Computed values

| Compound | System | Theory | Proportion of lattice thermal conductivity due to interband phonon tunnelling at room temperature (Boltzmann transport, HSE06, modified mass for one element) [%] | 4ph share of the total scattering rate of heat-carrying phonons at room temperature (HSE06 phonon BTE, mass substitution on one element) [%] | MFP above which phonons carry half of the heat at room temperature (HSE06 Boltzmann transport, mass of one element altered) [nm] | a-axis phonon thermal conductivity κ_ph at room temperature from HSE06 Boltzmann transport with one element's mass artificially changed [W m⁻¹ K⁻¹] | κ_L along b at room temperature (BTE, HSE06, one element's mass modified) [W m⁻¹ K⁻¹] | HSE06 phonon thermal conductivity in the c direction at room temperature from the Boltzmann transport equation with the mass of one atomic species changed [W m⁻¹ K⁻¹] |
|---|---|---|---|---|---|---|---|---|
| B3 beryllium telluride | temperature: 300, mass of: Be, mass: 40.0 | Boltzmann equation in the hybrid HSE06, with Be's mass set to 40 | 0.00 | 10.0 | 276.6 | 56.18 | 56.18 | 56.18 |